Task: estimate the DFT (r2SCAN) result for monoclinic Na₂SnTeO₆ (P2₁/c).
Answer: bulk modulus 142 GPa

Q: What does DFT (r2SCAN) give for tetragonal SrPdGa₃ (I4mm)?
A: The bulk modulus is 72 GPa.